Calculated properties

Ta2Ga3 in P4/m by r2SCAN => calculated band gap 0.00 eV